Relaxed structures from a DFT study of Si on C's site at the 90° Shockley partial in C (Fd-3m)

They can include metastable forms and reference structures, such as a clean host or a free molecule. Learned potentials proposed many of the starting structures, and made any amorphous part.

The defect in the dipole's cell (C575Si, charge -1, net moment 1 μB), relaxed in r2SCAN:
576
Lattice="12.3639 -12.4029 0.0097 13.8274 12.4029 -0.0127 0 0 10.0687" pbc="T T T"
C 12.918 -10.569 0.013
C 14.331 -10.036 0.015
C 9.899 -8.53 0.008
C 14.273 -8.492 0.011
C 11.354 -7.996 0.01
C 15.698 -7.959 0.008
C 6.913 -6.462 0.011
C 11.335 -6.442 0.009
C 15.688 -6.433 0.008
C 12.796 -5.925 0.01
C 12.819 -4.379 0.01
C 17.151 -4.406 0.01
C 14.286 -3.87 0.01
C 18.598 -3.924 0.022
C 5.399 -3.846 0.002
C 9.895 -3.843 0.006
C 18.643 -2.397 0.043
C 9.959 -2.289 0.009
C 14.357 -2.327 0.011
C 2.359 -1.813 0.013
C 11.478 -1.791 0.01
C 15.827 -1.825 0.011
C 15.955 -0.275 0.014
C 2.194 -0.245 0.03
C 11.628 -0.245 0.02
C 17.451 0.206 0.004
C 0.707 0.264 0.013
C 4.978 0.318 0.045
C 13.113 0.26 0.01
C 22.338 1.742 -0.005
C 13.25 1.806 0.01
C 17.652 1.761 0.009
C 4.831 1.893 0.006
C 8.996 1.927 0.018
C 14.738 2.316 0.009
C 19.21 2.278 0.041
C 23.788 2.319 -0.004
C 10.429 2.374 0.007
C 19.238 3.84 0.03
C 10.485 3.898 0.003
C 14.811 3.862 0.006
C 11.932 4.392 0.003
C 16.294 4.372 0.007
C 20.743 4.353 0.005
C 7.638 5.946 -0.006
C 11.956 5.922 0
C 16.314 5.927 0.003
C 9.081 6.432 0.004
C 13.4 6.439 -0.002
C 17.783 6.45 0.003
C 9.079 7.941 0.013
C 13.384 7.98 -0.005
C 17.765 8.014 -0.003
C 10.509 8.451 -0.007
C 14.821 8.506 -0.005
C 14.757 10.053 -0.006
C 20.082 -1.948 0.128
C 8.774 0.445 0.174
C 20.411 -0.471 0.585
C 7.271 0.457 0.843
C 21.898 -0.462 1.115
C 6.944 1.943 1.138
C 7.66 -3.813 1.234
C 7.673 -2.233 1.204
C 24.747 0.24 1.244
C 8.325 2.473 1.248
C 5.479 4.459 1.23
C 12.596 10.028 1.246
C 10.741 -10.592 1.263
C 12.168 -10.053 1.268
C 12.101 -8.507 1.268
C 16.422 -8.469 1.261
C 9.139 -8.031 1.267
C 13.539 -7.982 1.268
C 9.123 -6.452 1.264
C 13.522 -6.44 1.268
C 17.841 -6.439 1.254
C 19.284 -5.959 1.264
C 6.174 -5.935 1.27
C 10.598 -5.928 1.267
C 14.969 -5.924 1.267
C 19.293 -4.462 1.275
C 10.616 -4.367 1.268
C 14.992 -4.39 1.268
C 6.167 -4.345 1.259
C 20.728 -3.985 1.308
C 12.102 -3.861 1.27
C 16.443 -3.892 1.268
C 20.732 -2.498 1.343
C 16.502 -2.355 1.271
C 3.129 -2.319 1.273
C 12.17 -2.315 1.272
C 22.128 -1.965 1.258
C 17.95 -1.88 1.282
C 4.588 -1.759 1.281
C 13.659 -1.807 1.271
C 9.263 -1.741 1.251
C 13.784 -0.261 1.272
C 18.064 -0.318 1.272
C 4.435 -0.198 1.342
C 9.514 -0.191 1.313
C 15.264 0.244 1.267
C 2.89 0.294 1.302
C 10.971 0.28 1.286
C 19.88 1.706 1.341
C 11.099 1.829 1.271
C 15.431 1.791 1.27
C 2.709 1.856 1.267
C 21.519 2.209 1.264
C 12.563 2.328 1.269
C 16.955 2.293 1.274
C 4.097 2.404 1.258
C 17.017 3.849 1.271
C 21.482 3.815 1.258
C 12.634 3.869 1.263
C 8.345 3.958 1.256
C 9.784 4.421 1.26
C 14.099 4.381 1.263
C 18.514 4.361 1.28
C 9.801 5.93 1.262
C 14.123 5.925 1.259
C 18.524 5.935 1.268
C 11.239 6.433 1.259
C 15.583 6.445 1.259
C 11.229 7.955 1.255
C 15.564 7.997 1.256
C 12.652 8.488 1.253
C 17.019 8.531 1.256
C 14.005 10.566 1.251
C 13.858 12.137 1.252
C 19.517 0.148 1.533
C 7.369 -0.159 2.317
C 22.515 0.185 2.431
C 6.203 2.47 2.434
C 12.922 -10.569 2.528
C 14.333 -10.034 2.532
C 9.9 -8.531 2.523
C 14.273 -8.494 2.527
C 11.355 -7.997 2.525
C 15.697 -7.968 2.524
C 6.914 -6.463 2.526
C 11.335 -6.444 2.525
C 15.685 -6.442 2.524
C 8.388 -5.925 2.52
C 12.795 -5.927 2.526
C 17.122 -5.939 2.518
C 12.818 -4.381 2.527
C 17.136 -4.429 2.525
C 8.394 -4.34 2.511
C 18.576 -3.966 2.527
C 14.283 -3.873 2.527
C 5.431 -3.815 2.522
C 9.89 -3.837 2.527
C 18.592 -2.48 2.541
C 22.836 -2.42 2.517
C 9.943 -2.279 2.533
C 14.351 -2.331 2.528
C 5.389 -2.218 2.514
C 2.352 -1.815 2.526
C 11.47 -1.787 2.536
C 15.814 -1.833 2.527
C 7.02 -1.698 2.451
C 15.931 -0.282 2.523
C 24.048 -0.298 2.475
C 2.189 -0.245 2.536
C 17.388 0.187 2.507
C 0.713 0.264 2.518
C 13.108 0.261 2.541
C 17.644 1.746 2.549
C 13.249 1.806 2.53
C 22.335 1.753 2.493
C 4.806 1.942 2.525
C 8.964 1.876 2.517
C 10.414 2.35 2.525
C 14.737 2.316 2.528
C 23.793 2.316 2.504
C 10.477 3.885 2.52
C 14.811 3.863 2.524
C 6.2 3.965 2.471
C 20.749 4.348 2.523
C 11.929 4.384 2.52
C 16.296 4.374 2.525
C 7.631 4.451 2.507
C 7.639 5.948 2.517
C 11.954 5.917 2.517
C 16.316 5.932 2.52
C 9.085 6.425 2.525
C 13.399 6.436 2.516
C 17.791 6.46 2.52
C 9.085 7.926 2.535
C 13.384 7.977 2.512
C 17.775 8.032 2.514
C 10.507 8.455 2.518
C 14.819 8.505 2.512
C 14.755 10.051 2.509
C 11.857 10.539 2.5
C 19.974 -1.957 2.637
C 11.617 -0.244 2.553
C 8.821 0.316 2.554
C 19.239 2.247 2.582
C 19.252 3.825 2.552
C 5.028 0.446 2.697
C 19.625 -0.46 2.952
C 6.519 0.453 3.376
C 18.131 -0.449 3.644
C 21.965 -0.326 3.71
C 24.739 0.241 3.747
C 6.847 1.932 3.67
C 10.737 -10.593 3.777
C 12.167 -10.055 3.784
C 12.1 -8.508 3.785
C 16.42 -8.464 3.788
C 9.153 -8.012 3.783
C 13.538 -7.984 3.786
C 9.133 -6.445 3.78
C 13.521 -6.442 3.786
C 17.842 -6.44 3.774
C 19.285 -5.954 3.784
C 6.175 -5.937 3.784
C 10.602 -5.924 3.783
C 14.966 -5.928 3.784
C 19.293 -4.453 3.791
C 10.619 -4.366 3.784
C 14.988 -4.397 3.786
C 6.168 -4.349 3.778
C 20.732 -3.975 3.801
C 12.104 -3.861 3.786
C 16.434 -3.904 3.784
C 7.656 -3.815 3.769
C 20.723 -2.472 3.824
C 16.487 -2.379 3.787
C 3.119 -2.327 3.779
C 12.175 -2.316 3.789
C 7.665 -2.23 3.752
C 17.919 -1.936 3.775
C 22.1 -1.906 3.76
C 4.557 -1.76 3.777
C 13.664 -1.807 3.788
C 9.224 -1.742 3.811
C 13.796 -0.261 3.793
C 4.286 -0.191 3.839
C 15.278 0.244 3.784
C 2.841 0.288 3.804
C 10.922 0.287 3.823
C 20.124 1.728 3.839
C 11.09 1.829 3.791
C 15.433 1.791 3.787
C 2.705 1.86 3.784
C 12.561 2.325 3.786
C 16.951 2.293 3.786
C 21.581 2.288 3.782
C 4.097 2.42 3.785
C 8.289 2.391 3.759
C 17.018 3.849 3.784
C 21.52 3.847 3.776
C 8.328 3.919 3.766
C 12.633 3.868 3.781
C 9.776 4.399 3.775
C 14.099 4.379 3.78
C 18.516 4.359 3.79
C 5.482 4.454 3.751
C 9.797 5.913 3.777
C 14.123 5.924 3.776
C 18.525 5.935 3.78
C 11.238 6.424 3.773
C 15.582 6.443 3.776
C 11.23 7.948 3.769
C 15.563 7.994 3.772
C 12.653 8.487 3.768
C 17.014 8.528 3.771
C 12.598 10.031 3.761
C 14.008 10.566 3.765
C 13.861 12.137 3.756
C 9.368 -0.196 3.86
C 20.515 0.168 3.928
C 6.427 -0.177 4.83
C 12.919 -10.569 5.047
C 14.331 -10.036 5.05
C 9.905 -8.527 5.044
C 14.273 -8.492 5.046
C 11.357 -7.994 5.045
C 15.697 -7.96 5.043
C 6.916 -6.462 5.043
C 11.336 -6.441 5.044
C 15.687 -6.434 5.043
C 8.391 -5.928 5.037
C 12.796 -5.925 5.045
C 17.128 -5.929 5.037
C 12.819 -4.379 5.046
C 17.147 -4.41 5.043
C 8.399 -4.349 5.027
C 14.286 -3.871 5.046
C 18.594 -3.929 5.049
C 5.399 -3.845 5.036
C 9.896 -3.843 5.041
C 22.837 -2.431 5.016
C 5.341 -2.29 5.027
C 9.96 -2.289 5.045
C 14.357 -2.328 5.047
C 2.36 -1.812 5.047
C 11.479 -1.79 5.046
C 15.827 -1.831 5.042
C 6.795 -1.724 4.962
C 15.987 -0.285 5.016
C 24.092 -0.292 5.004
C 17.52 0.195 4.985
C 22.644 0.181 4.965
C 0.708 0.264 5.046
C 13.118 0.259 5.049
C 17.684 1.744 5.017
C 13.252 1.805 5.046
C 22.365 1.753 5.032
C 4.83 1.893 5.04
C 14.741 2.314 5.044
C 23.802 2.324 5.033
C 6.204 2.45 4.967
C 10.429 2.373 5.043
C 19.258 3.824 5.04
C 10.485 3.896 5.039
C 14.813 3.86 5.04
C 6.195 3.955 5
C 7.629 4.441 5.022
C 11.932 4.391 5.037
C 16.296 4.37 5.039
C 20.751 4.351 5.035
C 7.638 5.942 5.028
C 11.956 5.92 5.034
C 16.314 5.927 5.036
C 9.085 6.42 5.032
C 13.4 6.439 5.033
C 17.784 6.453 5.035
C 9.086 7.918 5.035
C 13.385 7.98 5.029
C 17.765 8.015 5.03
C 10.509 8.45 5.018
C 14.821 8.507 5.03
C 14.758 10.053 5.028
C 11.862 10.537 5.012
C 18.634 -2.403 5.054
C 20.083 -1.96 5.097
C 2.195 -0.245 5.064
C 11.63 -0.246 5.058
C 4.978 0.318 5.08
C 8.996 1.927 5.053
C 19.253 2.239 5.052
C 8.774 0.445 5.21
C 20.392 -0.466 5.286
C 7.271 0.457 5.878
C 21.91 -0.461 6.109
C 7.673 -2.233 6.238
C 6.944 1.943 6.173
C 10.743 -10.592 6.3
C 12.168 -10.053 6.305
C 12.102 -8.506 6.303
C 16.422 -8.468 6.296
C 9.141 -8.03 6.302
C 13.54 -7.981 6.304
C 9.125 -6.452 6.298
C 13.523 -6.438 6.303
C 17.841 -6.438 6.289
C 19.283 -5.957 6.298
C 6.175 -5.934 6.301
C 10.6 -5.927 6.302
C 14.971 -5.922 6.302
C 19.294 -4.458 6.304
C 10.617 -4.366 6.303
C 14.995 -4.387 6.303
C 6.168 -4.345 6.292
C 20.739 -4.005 6.307
C 12.104 -3.86 6.305
C 16.449 -3.887 6.302
C 7.66 -3.813 6.268
C 20.747 -2.539 6.312
C 3.129 -2.318 6.307
C 12.174 -2.313 6.308
C 16.514 -2.348 6.303
C 22.129 -1.961 6.267
C 17.964 -1.869 6.304
C 4.588 -1.759 6.316
C 13.669 -1.806 6.307
C 9.263 -1.741 6.286
C 13.806 -0.262 6.304
C 18.108 -0.315 6.275
C 9.515 -0.191 6.348
C 19.565 0.14 6.306
C 15.311 0.245 6.295
C 24.746 0.241 6.273
C 2.889 0.294 6.337
C 10.973 0.28 6.322
C 19.899 1.702 6.329
C 11.1 1.829 6.306
C 15.449 1.788 6.297
C 2.709 1.856 6.302
C 21.526 2.206 6.295
C 12.565 2.327 6.304
C 16.971 2.284 6.297
C 4.097 2.405 6.293
C 8.325 2.473 6.283
C 17.024 3.844 6.294
C 21.487 3.814 6.291
C 12.635 3.869 6.298
C 8.345 3.958 6.291
C 9.785 4.42 6.295
C 14.1 4.38 6.297
C 18.518 4.361 6.297
C 5.479 4.459 6.265
C 9.802 5.928 6.296
C 14.124 5.925 6.293
C 18.526 5.935 6.291
C 11.239 6.433 6.291
C 15.583 6.444 6.293
C 11.229 7.956 6.285
C 15.564 7.997 6.29
C 12.652 8.488 6.285
C 17.018 8.531 6.29
C 12.595 10.029 6.277
C 14.004 10.566 6.283
C 13.856 12.138 6.282
C 4.434 -0.198 6.376
C 20.054 -0.569 7.433
C 7.369 -0.159 7.352
C 8.394 -4.34 7.545
C 22.838 -2.425 7.544
C 5.389 -2.218 7.548
C 20.048 -2 7.542
C 7.019 -1.698 7.485
C 24.048 -0.296 7.504
C 22.521 0.173 7.487
C 22.321 1.742 7.536
C 23.784 2.313 7.543
C 6.203 2.471 7.469
C 6.2 3.966 7.506
C 7.63 4.453 7.542
C 13.382 7.978 7.546
C 17.775 8.03 7.547
C 10.508 8.456 7.545
C 14.818 8.505 7.546
C 14.753 10.051 7.543
C 11.857 10.54 7.53
C 12.92 -10.568 7.563
C 14.332 -10.034 7.567
C 9.897 -8.533 7.559
C 14.274 -8.492 7.562
C 11.354 -7.998 7.56
C 15.698 -7.965 7.559
C 6.914 -6.462 7.558
C 11.335 -6.443 7.56
C 15.688 -6.437 7.559
C 8.388 -5.924 7.554
C 12.797 -5.925 7.561
C 17.126 -5.931 7.553
C 12.821 -4.379 7.562
C 17.145 -4.416 7.56
C 14.291 -3.868 7.562
C 18.582 -3.94 7.563
C 5.431 -3.816 7.556
C 9.89 -3.837 7.561
C 18.621 -2.436 7.564
C 9.944 -2.279 7.567
C 14.365 -2.325 7.564
C 2.351 -1.815 7.56
C 11.473 -1.787 7.57
C 15.841 -1.822 7.565
C 15.982 -0.274 7.564
C 2.187 -0.245 7.57
C 11.623 -0.244 7.584
C 17.481 0.211 7.575
C 0.709 0.264 7.553
C 8.821 0.316 7.589
C 13.121 0.261 7.572
C 13.256 1.806 7.562
C 17.663 1.76 7.576
C 4.805 1.943 7.559
C 8.964 1.876 7.552
C 14.745 2.314 7.558
C 19.219 2.283 7.582
C 10.415 2.351 7.56
C 19.242 3.841 7.557
C 10.477 3.887 7.555
C 14.815 3.861 7.555
C 11.929 4.385 7.555
C 16.299 4.371 7.554
C 20.746 4.352 7.551
C 11.953 5.918 7.551
C 16.317 5.93 7.551
C 7.638 5.953 7.552
C 9.084 6.43 7.559
C 13.399 6.437 7.55
C 17.791 6.457 7.551
C 9.084 7.933 7.563
C 5.027 0.446 7.731
C 6.519 0.454 8.41
C 6.847 1.933 8.704
C 10.731 -10.595 8.814
C 12.163 -10.055 8.82
C 12.099 -8.508 8.82
C 16.421 -8.462 8.822
C 9.148 -8.012 8.818
C 13.538 -7.982 8.82
C 9.131 -6.445 8.814
C 13.522 -6.44 8.82
C 17.844 -6.435 8.808
C 6.174 -5.938 8.818
C 10.602 -5.923 8.818
C 14.97 -5.923 8.819
C 19.285 -5.945 8.818
C 10.62 -4.366 8.818
C 14.995 -4.389 8.821
C 19.295 -4.439 8.827
C 6.167 -4.349 8.812
C 20.729 -3.956 8.839
C 12.105 -3.86 8.82
C 16.448 -3.889 8.821
C 7.656 -3.815 8.803
C 16.518 -2.358 8.826
C 20.738 -2.449 8.848
C 3.118 -2.328 8.813
C 12.178 -2.315 8.822
C 7.665 -2.23 8.786
C 17.973 -1.874 8.838
C 22.127 -1.918 8.802
C 4.556 -1.761 8.812
C 13.67 -1.805 8.821
C 9.224 -1.742 8.845
C 22.011 -0.389 8.778
C 13.804 -0.26 8.823
C 15.29 0.248 8.82
C 24.733 0.24 8.786
C 2.84 0.288 8.838
C 11.091 1.829 8.824
C 15.437 1.793 8.82
C 2.704 1.86 8.819
C 20.009 1.866 8.845
C 12.563 2.326 8.818
C 16.95 2.298 8.822
C 21.544 2.286 8.814
C 4.097 2.421 8.82
C 8.289 2.393 8.793
C 21.513 3.848 8.811
C 8.327 3.921 8.8
C 12.634 3.869 8.814
C 17.016 3.851 8.818
C 9.775 4.404 8.811
C 14.1 4.379 8.813
C 18.51 4.362 8.822
C 5.482 4.457 8.785
C 9.795 5.921 8.813
C 14.123 5.924 8.81
C 18.524 5.934 8.813
C 11.237 6.427 8.808
C 15.582 6.442 8.809
C 11.228 7.951 8.804
C 15.563 7.994 8.805
C 12.651 8.488 8.802
C 17.014 8.526 8.805
C 12.594 10.032 8.797
C 14.005 10.567 8.8
C 13.857 12.137 8.793
C 18.128 -0.363 8.856
C 4.285 -0.191 8.873
C 9.369 -0.196 8.893
C 10.924 0.287 8.855
Si 20.14 0.1 8.985
C 6.426 -0.177 9.864
C 6.795 -1.724 9.996
C 22.631 0.163 10.013
C 6.205 2.45 10.001
C 6.196 3.956 10.034
C 8.389 -5.928 10.071
C 17.129 -5.926 10.071
C 8.398 -4.349 10.062
C 22.839 -2.44 10.062
C 5.341 -2.291 10.061
C 24.089 -0.292 10.054
C 7.63 4.443 10.055
C 11.861 10.536 10.055
